Simulation summary

With RPBE//r²SCAN+rVV10, we obtain for the etch step *Hf + *OH + HF(g) → *Hf-F + H2O(g) (HF turning OH into H2O; once the site has reacted with 1 HF) on clean (001)-oriented slab of monoclinic HfO2 (1.06 nm² surface cell) (remark: not checked against measurements; the surface is metastable, as it has a lower form) an E_ads of the reactant prior to reaction (more negative = stronger binding) of -0.21 eV, a reaction energy from the separated reactants to the separated products of 0.80 eV, an E_rxn at the best site found, isolated reactants to isolated products of -0.24 eV and a ΔE from separated reactants to adsorbed products, prior to desorption of -0.25 eV. Calculations on BHN(C(CH3)(NCH(CH3)2))(CH(CH3)2) in the adsorbed state on (0001)-oriented cobalt with rev-vdW-DF2 yield a shortest interfacial B–Co bond, adsorbate B to surface Co of 1.89 Å, a shortest interfacial H–Co bond, adsorbate H to surface Co of 1.54 Å, a shortest interfacial N–Co bond, adsorbate N to surface Co of 2.03 Å, an adsorbate B–H bond length of 1.43 Å, an adsorbate B–N bond length of 1.46 Å and a r_max(N–C), adsorbate-internal bonds of 1.49 Å. Calculations on an O atom (neighbours Zn at 1.95 Å (which has 4 O), Zn at 2.04 Å (4 O), In at 2.21 Å (5 O), In at 2.23 Å (6 O)) in amorphous In-Zn-O with In:Zn = 1:1 (undefected host, quenched structure no. 3) with LAK ΔSCF on r²SCAN geometries (remark: not checked against measurements; a learned potential made the glass) yield an O 1s core-level binding energy shift relative to the O average in the defect-free film of -0.16 eV. With r²SCAN+rVV10, we obtain for free-standing TiO2 in the rutile structure (P42/mnm, (001) slab, thickness = 5 cation layers) (pristine surface) (remark: not checked against measurements; these methods wrongly put other TiO2 phases below rutile) an energy relative to bulk rutile (P42/mnm) of 1082.3 meV per cation. Calculations on a free-standing 0.59 nm thick (101) film of MoSi2 in I4/mmm (6 atomic layers, both faces Si-terminated and cut 0.99 Å above the next Mo layer, with 7.4 Cl atoms/nm² adsorbed in an ordered layer on the top face) with PBEsol on rescaled r²SCAN geometries yield a density of states at the Fermi energy per conductor atom of 0.314 states/(eV atom). Calculations on O at an interstitial site in a-Ga2O3 (net charge -1, O-Ga bond distances: 1.94/2.10/2.21 Å) with DFT (r2SCAN) (remark: a learned potential made the glass) yield a Bader charge q_Bader of that O of -0.92 e. Calculations on SiH4 over fluorinated m-ZrO2(001) (7.5 F_br per nm²) (intact molecule, surface coverage 0.93 nm^-2) with rev-vdW-DF2//r²SCAN+rVV10 (remark: not checked against measurements) yield an adsorption energy E_ads (negative = exothermic) of -0.34 eV. Calculations on the removal of one surface atom as SiF3(g) on Si(100)-(2×1) surface with every dimer terminated by one H per atom, loaded with 5.1 HF/nm² (1.18 nm² surface cell) with r²SCAN+rVV10 (remark: not checked against measurements; a rebuilt layer, which a real surface needn't reach; an upper bound) yield a removal energy of the most easily removed site found, with surface species providing any ligands of 3.15 eV. With PBE0-D3(BJ), we obtain for the gas-phase reaction SiMe3Cl + HF → SiMe3F + HCl an absolute wavenumber of the transition state's imaginary normal mode of 278 1/cm, a length of the F-H bond being cleaved at the first-order saddle point of 1.028 Å, a length of the Si-Cl bond being cleaved at the first-order saddle point of 2.527 Å, a forming Cl-H bond length in the transition state of 1.678 Å and a forming Si-F bond length in the transition state of 2.047 Å. With rev-vdW-DF2//r²SCAN+rVV10, we obtain for bis(cyclopentadienyl)ruthenium adsorbed on a full inhibitor layer of aniline (bound by aniline → C6H6N* + ½ H2; 1.9 per nm²) on bare Ru(0001) (1.57 nm² cell) (remark: not checked against measurements) a ΔE_ads for the molecularly adsorbed state (negative = stable) of -0.76 eV. With RPBE ΔSCF on r²SCAN+rVV10 geometries, we obtain for a Si atom (bonded to 3 O and C) of gaseous trimethoxy(propyl)silane (Si(nPr)(OMe)3) (in the isolated-molecule limit) an EB(Si 2p3/2) (E_vac = 0, calibrated to one experimental line) of 106.97 eV and a ΔBE(Si 2p3/2) vs. gas-phase SiH4 (reference Si bonded to 4 H) of -0.13 eV. With ωB97X-D3(BJ), we obtain for gaseous Zr(CH2Ph)Cl3 (name: (benzyl)trichlorozirconium) a Hirshfeld charge of the zirconium atom of 0.57 e, a Hirshfeld charge on the benzyl ligand of 0.04 e, a lowest net atomic charge on Cl from Hirshfeld population analysis of -0.24 e and a max. Hirshfeld charge on one Cl atom of -0.19 e.